Simulation summary

We ran PBE+D3(BJ) on a sheet of MoSTe (P63mc) (3 layers) and found that its mean distance to the nearest neighbour is 2.516 Å, its height between the outermost atoms is 16.26 Å and its mean spacing of the layers is 6.435 Å.
When monoclinic ordered SnS0.5Se1.5 (P21/m, #11) is calculated with PET-OMAD-S+D3(BJ) (machine-learned potential) (remark: doubtful: it relaxed to a cell whose proportions differ from the given one's by over 8%; without LO-TO splitting), the highest zone-center phonon is 295 cm⁻¹.